## SrPdSi3 (space group I4mm)
r²SCAN results
cell volume per atom: 19 Å3/atom

## MgCd3PdPtCu6 (space group R3m)
PET-OMat-S (machine-learned potential) results
cell volume per atom: 15 Å3/atom